Simulation summary

With DSH, we obtain for sodium aluminum lead oxide (NaAlPb$_2$O$_6$) [#146] a theoretical E$_g$ of 2.53 eV.